Within DFT (r2SCAN), hexagonal SrGaAl (space group P-6m2) is found to have a wavelength of the reflectance dip of 520 nm and a reflectance at the dip minimum of 25 %. tetragonal La2Ag4Zn3Al (space group P-4m2) was studied in DFT (r2SCAN), where its wavelength of the reflectance dip equals 390 nm and its reflectance at the dip minimum equals 34 %. Within DFT (r2SCAN), hexagonal SrPtGa (space group P63/mmc) is found to have a wavelength of the reflectance dip of 400 nm and a reflectance at the dip minimum of 33 %. tetragonal Sc2AgSi2 (space group P4/mbm) was studied in DFT (r2SCAN), where its wavelength of the reflectance dip equals 400 nm and its reflectance at the dip minimum equals 38 %. tetragonal Sr2Co4GaSi3 (space group P4mm) was studied in DFT (r2SCAN), where its wavelength of the reflectance dip equals 600 nm and its reflectance at the dip minimum equals 39 %. Within DFT (r2SCAN), orthorhombic Sr6AgAu5 (space group Cmmm) is found to have a wavelength of the reflectance dip of 440 nm and a reflectance at the dip minimum of 29 %. Within r2SCAN+rVV10, orthorhombic Ag2SbS3 (space group Imm2) is found to have a wavelength of the reflectance dip of 520 nm and a reflectance at the dip minimum of 22 %. Within DFT (r2SCAN), rhombohedral Pt2ZnGa4 (space group R-3m) is found to have a wavelength of the reflectance dip of 430 nm and a reflectance at the dip minimum of 47 %. RaSrPdO2F2 (space group I4mm) was studied in DFT (r2SCAN), where its wavelength of the reflectance dip equals 670 nm and its reflectance at the dip minimum equals 9 %. rhombohedral YAu4In3 (space group R-3m) was studied in DFT (r2SCAN), where its wavelength of the reflectance dip equals 510 nm and its reflectance at the dip minimum equals 66 %. tetragonal YSc2CBi (space group P4/mmm) was studied in DFT (r2SCAN), where its wavelength of the reflectance dip equals 520 nm and its reflectance at the dip minimum equals 30 %. tetragonal NaPtIn5 (space group P4/mmm) was studied in DFT (r2SCAN), where its wavelength of the reflectance dip equals 410 nm and its reflectance at the dip minimum equals 66 %. orthorhombic Y3Ag2In9 (space group Immm) was studied in DFT (r2SCAN), where its wavelength of the reflectance dip equals 520 nm and its reflectance at the dip minimum equals 59 %. tetragonal LaAu2GaAl (space group P4/nmm) was studied in DFT (r2SCAN), where its wavelength of the reflectance dip equals 600 nm and its reflectance at the dip minimum equals 50 %. Within DFT (r2SCAN), CaSc3Rh4 (space group R-3m) is found to have a wavelength of the reflectance dip of 420 nm and a reflectance at the dip minimum of 27 %. Within DFT (r2SCAN), Y6Zn23C (space group Fm-3m) is found to have a wavelength of the reflectance dip of 540 nm and a reflectance at the dip minimum of 55 %. Within DFT (r2SCAN), tetragonal LaRhP (space group I41md) is found to have a wavelength of the reflectance dip of 690 nm and a reflectance at the dip minimum of 45 %. Within r2SCAN+rVV10, kagome metal CsTi3Bi5 is found to have a wavelength of the reflectance dip of 430 nm and a reflectance at the dip minimum of 36 %. rhombohedral Y2Zn17 (space group R-3m) was studied in DFT (r2SCAN), where its wavelength of the reflectance dip equals 610 nm and its reflectance at the dip minimum equals 58 %. Within DFT (r2SCAN), monoclinic Sr3Cu2Sn4 (space group C2/m) is found to have a wavelength of the reflectance dip of 460 nm and a reflectance at the dip minimum of 40 %. rhombohedral Sc4Ir3Pt (space group R-3m) was studied in DFT (r2SCAN), where its wavelength of the reflectance dip equals 470 nm and its reflectance at the dip minimum equals 26 %. HoCoGa5 (space group P4/mmm) was studied in DFT (r2SCAN), where its wavelength of the reflectance dip equals 620 nm and its reflectance at the dip minimum equals 51 %. Within DFT (r2SCAN), hexagonal Zr5Si3Bi (space group P63/mcm) is found to have a wavelength of the reflectance dip of 510 nm and a reflectance at the dip minimum of 46 %. Within DFT (r2SCAN), hexagonal BaMgCu2 (space group P63/mmc) is found to have a wavelength of the reflectance dip of 410 nm and a reflectance at the dip minimum of 37 %. orthorhombic Sr2RhAuIn4 (space group Amm2) was studied in DFT (r2SCAN), where its wavelength of the reflectance dip equals 570 nm and its reflectance at the dip minimum equals 49 %. orthorhombic Ca2Cu2In (space group Cmmm) was studied in DFT (r2SCAN), where its wavelength of the reflectance dip equals 410 nm and its reflectance at the dip minimum equals 42 %. orthorhombic Ru6Al5Si (space group Cmmm) was studied in DFT (r2SCAN), where its wavelength of the reflectance dip equals 570 nm and its reflectance at the dip minimum equals 20 %. monoclinic TaPt3Cu (space group C2/c) was studied in DFT (r2SCAN), where its wavelength of the reflectance dip equals 410 nm and its reflectance at the dip minimum equals 50 %. Within DFT (r2SCAN), rhombohedral Cs2Na(CO3)2 (space group R-3m) is found to have a wavelength of the reflectance dip of 580 nm and a reflectance at the dip minimum of 2 %. Within DFT (r2SCAN), Y2ZnGa2 (space group P4/mbm) is found to have a wavelength of the reflectance dip of 540 nm and a reflectance at the dip minimum of 45 %. Within DFT (r2SCAN), rhombohedral Ag2GaAl4 (space group R-3m) is found to have a wavelength of the reflectance dip of 570 nm and a reflectance at the dip minimum of 77 %. orthorhombic SrNi2Al3 (space group Cmcm) was studied in DFT (r2SCAN), where its wavelength of the reflectance dip equals 480 nm and its reflectance at the dip minimum equals 45 %.